First-principles data

crystal, symmetry, system, theory, remark, result
a-InGaO (In:Ga = 1:5), -, hydroxyl's O at an O vacancy holding two H (charge +2), r2SCAN ΔSCF, "a learned potential made the glass; without the cell's charged background, about 0.2 eV higher per unit of positive charge; some sites include a lasting rearrangement of the glass", "average O 1s binding energy shift of 9 sites with respect to the O average in the defect-free film 1.47 eV; minimum ΔEB(O 1s) over 9 sites, referenced to the mean for O in the defect-free film 0.77 eV; highest of 9 site-resolved oxygen 1s binding-energy shifts, with the oxygen mean in the defect-free film taken as zero 2.06 eV"
amorphous In2O3, -, "O atom (bonded to 4 In; 3.24 Å from the defect) at an O vacancy (charge 0; the missing O was bonded to 4 In; nearest metals In at 1.9 Å, In at 2.1 Å, In at 2.3 Å, In at 2.8 Å and In at 3.9 Å)", r2SCAN meta-GGA, such values missed their lab check; a learned potential made the glass; the structure isn't a minimum in HSE06; it may ionize in a larger cell, ¹⁷O QCC (C_Q) 3.14 MHz; quadrupole asymmetry parameter η 0.47
gaseous NiHBrCl2, -, -, PW6B95-D3(BJ)//ωB97X-D3(BJ), "spin-contaminated; a species has a lower, rearranged form", singlet–triplet splitting E(T) − E(S) 0.9 kJ/mol
a-InGaZnO (In:Ga:Zn = 3:1:1), -, "O atom (bonded to 3 In and 1 Zn; 2.53 Å from the defect) at interstitial H (charge -1; as a hydroxyl; nearest metals Zn at 2.4 Å, In at 2.6 Å, Ga at 2.6 Å, In at 2.7 Å and In at 2.9 Å)", r2SCAN meta-GGA, "not checked against measurements; a learned potential made the glass; metals trap two of the electrons, and in HSE06 such forms are almost never as stable as charge +1; includes a lasting rearrangement of the glass; without the cell's charged background, about 0.2 eV higher per unit of positive charge; with the core hole its sign may differ", "O 1s binding energy shift without final-state effects, relative to the O average in the defect-free film -0.15 eV; initial-state O 1s core-level shift (CLS) from the same atom's binding energy in the pristine structure 0.10 eV"
clean Ge(001)-2×1, -, "band of the antisymmetric Ge-H stretch of GeH3 bonded to Ge (2 modes per cell) at the reacting site after the step GeH4(g) → GeH3* + H* (at the two atoms of one dimer (bare Ge and bare Ge)), 2.6 nm² cell", r2SCAN+rVV10, the product may have lower forms, harmonic vibrational frequency (intensity-weighted average) 2138 cm^-1; anharmonic frequency (Morse estimate) 2060 cm^-1; harmonic vibrational frequency upon H-to-D isotopic substitution 1524 cm^-1
bare Rh(111), -, "ordered monolayer of the thiol C12H10S (R-SH → RS* + ½ H2, R = biphenyl-4-yl), 4.6 molecules per nm², 2 per cell", rev-vdW-DF2, this kind of calculation missed its lab check; such changes were mostly too negative, Φ_coated − Φ_uncoated -2.27 eV
"initially bare monoclinic HfO2(-111), after adding 5.3 HF per nm²", -, "one impact of a neutral 25 eV Ar atom, incident along the normal, on a line that passes 1.68 Å from H 0.8 Å below the top and 1.51 Å from O 1.7 Å below the top, slab at 0 K, at the moment of the greatest force on the projectile", r2SCAN molecular dynamics, "one trajectory, not a mean", "force acting on the projectile 65.5 eV/Å; projectile–Hf nearest-neighbor distance 1.60 Å; projectile position along the inward surface normal, with the highest host atom as zero 1.05 Å"
anatase (titania), -, "N dopant on an O site, total spin moment of 0 μB in the +1 charge state and 1 μB in the 0 charge state, with a metastable structure in the +1 charge state", r2SCAN meta-GGA, one charge is never the lowest (negative U); a lower electronic state was found; the host also self-traps holes; such energies were too low in their lab check, vertical hole photoionization energy of the defect in charge state +1 0.78 eV
"Si(100)-(2×1), with one F on each dimer atom", -, "surface Si atom (bonded to F and 2 Si, and to C of the adsorbate; 1.4 Å below the adsorbate-free surface's top heavy atom) beside reacted hexafluorobutadiene (split into C4F5 (on Si) and F (on Si)), coverage 0.85 per nm²", r2SCAN ΔSCF on r2SCAN+rVV10 geometries, "its lab check passed, but had no case like this; other products may be lower", "Si 2p3/2 BE (vs. E_vac of the adsorbate-free surface, one-point calibration to experiment) 107.09 eV; XPS chemical shift of Si 2p3/2 from the substrate component 1.55 eV; Si 2p3/2 BE shift from the substrate line (initial-state part only) 0.93 eV; final-state term of ΔEB(Si 2p3/2) relative to the substrate peak 0.62 eV"
"Zr(NMe2)4 adsorbed on hydroxylated β-Ga2O3(010), with 5.8 terminal OH and 5.8 bridging OH per nm²", -, "coverage 0.73 × 10¹⁴ cm⁻², molecular state", r2SCAN+rVV10, "not checked against measurements; at best metastable, as a reacted form is lower in r2SCAN+rVV10", Ead (negative values indicate attraction to the surface) -1.92 eV
"Pt(MeCp)Me3 adsorbed on fluorinated rutile SnO2(110), with 4.7 terminal F and 4.7 bridging F per nm²", -, "coverage 0.78 per nm², intact", rev-vdW-DF2//r2SCAN+rVV10, "not checked against measurements; the gap nearly closes, so it's sensitive to the cell and method; depends on the slab's thickness", Ead (negative values indicate attraction to the surface) -1.40 eV
"4H-SiC(000-1) surface with every top C atom bearing one H, once 1.0 HF/nm² have been adsorbed", -, "reaction HF(g) → HF(surface, split or whole), in-plane supercell area: 0.98 nm2", r2SCAN+rVV10, "this method missed its lab check on metals; a rebuilt layer, which a real surface needn't reach; on the hexagonally stacked one of this polytype's two terraces", mean energy change of the reaction on going from zero to this coverage -0.95 eV
amorphous In-Zn oxide (In:Zn = 1:5), -, "Zn atom (bonded to 5 O; to 4 O without the defect; 2.57 Å from the defect) at interstitial H (charge +1; as a hydroxyl; nearest metals Zn at 2.2 Å, Zn at 2.4 Å, Zn at 2.6 Å, Zn at 2.7 Å and In at 2.8 Å)", LAK on r2SCAN geometries, such values missed their lab check; a learned potential made the glass, zinc-67 quadrupolar coupling C_Q -16.4 MHz
gaseous CoH(PF3)4, -, 10 Pa in 100 Pa N2, unimolecular rate theory on r2SCAN-D4//PBE0-D3(BJ), the same calculation in ωB97M-V missed its lab check on main-group rates, log10 of an upper bound on the total one-step unimolecular decomposition rate in s⁻¹ at 300 °C 0.6
Ru2Al3, I4/mmm, -, RPBE on r2SCAN geometries, -, formation energy from the elements -0.67 eV/atom
Y atom dissolved interstitially in amorphous Zr2Al2O7, -, "q = +3 e, Fermi level in mid-gap, arithmetic mean over the global-minimum sites of the cells", HSE06 on r2SCAN geometries, not checked against measurements; a learned potential made the glass, incorporation energy relative to an isolated Y atom -9.16 eV
gas-phase reaction MoO2(acac)2 + SiH(NH2)3 → MoH(O)(OSi(NH2)3)(acac)2, -, second reactant: a molecular model of a hydride on nitride; surface modeled: silicon nitride; acac: acetylacetonate, ωB97X-D3(BJ), "a species has a lower, rearranged form", entropy of reaction at 298 K and 1 bar -206.9 J/(mol K); reaction zero-point energy change ΔE_ZPE 10.1 kJ/mol
the reaction SiH2I2* → SiHI2* + H* on Si-terminated PtSi(011) (axes b < a < c) precovered with 3.8 CH3 per nm², -, 1.58 nm² cell, r2SCAN+rVV10//rev-vdW-DF2, the same calculation in rev-vdW-DF2 missed its lab check on clean surfaces' barriers; it binds differently on the clean surface, "coverage-induced shift of the transition-state energy from its clean-surface value, both relative to the gas phase -0.11 eV"
cobalt metal (Co), P63/mmc, "substrate-free layer, 1.19 nm thick, parallel to the (0001) plane, 6 layers of atoms, upper face decorated with ordered oxygen adatoms at an areal density of 9.6 nm⁻²", DFT (PBEsol), not checked against measurements, [E(slab + n O) − E(slab) − (n/2) E(O2)]/n without ZPE -2.52 eV
β-trisilicon tetranitride, P63/m, "defect pair of a C dopant on a Si site and a Ti dopant on a Si site, charge -3, spin 1/2, about C1 symmetry, nucleus: Ti with 4 N at 1.91 to 2.07 Å, part of the defect and with the most spin", PBEsol on HSE06 geometries, "transition-metal guests' couplings missed their lab check; the orbital term is left out, and may be large", A_dip(⁴⁷Ti) (A∥ = A_iso + 2A_dip) 12.9 MHz
"bare θ-TaN(0001), ending in Ta", -, "ordered monolayer of the carboxylic acid C7H6O2 (R-COOH → RCOO* + ½ H2, R = phenyl)", BEEF-vdW on rev-vdW-DF2 geometries, "not checked against measurements; the uncoated surface has a lower, rebuilt form; a small difference, which magnifies errors; at one density or more, a carboxylate has bent over, and binds through its carbon too; at one density or more, a packing with broken molecules is lower, so the layer may not last; at one density or more, a ring has leant over, and binds through its carbons", differential reaction energy per molecule from 3.84 to 4.48 molecules/nm² (negative = favorable) -1.6 eV
the aqueous cleavage of the Si-N bond of SiF3-NHSiH3 (a cluster model of silicon nitride) by NH2O⁻, -, "3 further explicit waters, etchant at 1 mol/L, associative path", PBE0-D3(BJ)/SMD//B3LYP-D4, this method missed its lab check, free energy of the second transition state (formation of the Si–O bond) relative to the isolated reactants at 25 °C -11.1 kJ/mol
Ga_As defect close to the pseudomorphic In0.5Ga0.5As-on-InP(001) interface, -, "at a depth of 6.7 Å in the In0.5Ga0.5As from interface 1, with 2 Ga + 2 In as nearest neighbors", TASK, one site in one model; the same calculation in HSE06 missed its lab check, U_eff (q = -1) 0.39 eV
reaction of adsorbed MoF5 with adsorbed hydrogen to form adsorbed MoF4 and adsorbed HF on Mo/Si-terminated tetragonal MoSi2(110), -, -, RPBE//rev-vdW-DF2, -, energy barrier measured from the isolated adsorbed reactants 1.57 eV
gas-phase reaction Mo(N(CH3)2)4 + cyclo[NHSiH2NHSiH2] → Mo(cyclo[NSiH2NHSiH2])(N(CH3)2)3 + HN(CH3)2, -, second reactant: a molecular model of a silazane ring of two Si; surface modeled: silicon nitride, ωB97X-D3(BJ), a structure keeps a stray imaginary mode, S(TS) − S(separated reactants) at 298 K and 1 bar on the singlet spin surface -194.7 J/(mol K); zero-point energy correction to the activation enthalpy from separated reactants (singlet pathway) 1.0 kJ/mol
uncovered (110) face of tungsten, -, "Cl atom (bonded to 3 W of the surface; one of 2 alike) of the adsorbed product of the step WCl4* → WCl3* + Cl* (earlier: WCl5 dissociates at its bond to Cl), areal coverage of 0.88 per square nanometer", RPBE ΔSCF on r2SCAN+rVV10 geometries, not checked against measurements; the product may have lower forms, "BE(Cl 2p3/2) + Φ(adsorbate-free surface) − BE(Cl 2p3/2, Cl bonded to H in HCl gas) -3.09 eV"
Rh substituting for one Ru atom 2.3 Å beneath the stepped Ru(10-15) surface, -, -, BEEF-vdW on rescaled rev-vdW-DF2 geometries, the same calculation in rev-vdW-DF2 missed its lab check on pure metals, "substitution energy of Rh for Ru relative to bulk Rh and bulk Ru 0.13 eV; seg. energy (ref. like site at depth 3.9 Å, negative favors this site) 0.13 eV"
zinc-blende indium(III) phosphide, -, "defect pair of a P antisite on the In site and a Se dopant on a P site, q = +1, C3v", r2SCAN meta-GGA, -, "average distance between the defect P atom and 3 neighboring P atoms (64-site supercell, single k-point) 2.269 Å; net μ_spin 0 Bohr magnetons"
"isolated Ti_ad on Ag(111) (biaxial tension, ε = 1.5%)", -, -, r2SCAN+rVV10, this method missed its lab check on metal adatoms, "E_ads (vs. isolated atom, negative = bound) -2.560 eV"
zinc telluride (ZnTe), F-43m, "Na_Zn at the Te core of the 30° Shockley partial dislocation, Burgers vector 1/6⟨112⟩ on the (111) glide plane, line ∥ ⟨110⟩, lowest core energy found, defect spacing 17.3 Å along the line", r2SCAN meta-GGA, "not checked against measurements; includes the potential of a charged line, which depends on the cell", core-site defect level (+1/-1) above bulk Ev 0.83 eV
reaction of SiF3(CH2SiH3) with S(O)2(OH)(OOH) in water to give SiF3(OCH2SiH3) and H2SO4, -, "in pure water, 1 M undissociated molecules, continuum solvation only", ωB97M-V/C-PCM//B3LYP-D4, checked against only a few measurements, reaction Gibbs energy ΔrG at 25 °C -314.4 kJ/mol
zirconium (Zr), P63/mmc, "vacancy-mediated migration of Cr, occupying the Zr lattice site, associated with a missing Zr atom", r2SCAN meta-GGA, -, local magnetic moment on Cr in the most stable configuration 3.71 Bohr magnetons; relaxation volume Ω_rel of the lowest-energy state -16.5 Å^3; shortest Cr–Zr interatomic distance in the most stable configuration 3.10 Å